{"compound": "VMn2Ni9", "space_group": "P4/mmm", "method": "r2SCAN meta-GGA", "quadrupole coupling size (Mn) [MHz]": 1.39, "highest NQR line (Mn) [MHz]": 0.416}
{"compound": "BaRuInGa2", "space_group": "#123", "method": "r2SCAN meta-GGA", "quadrupole coupling size (Ru) [MHz]": 4.54, "highest NQR line (Ru) [MHz]": 1.36, "field gradient Vzz (In) [×10²¹ V/m²]": -32.4, "field gradient's asymmetry (In)": 0.00, "quadrupole coupling size (In) [MHz]": 606, "highest NQR line (In) [MHz]": 101}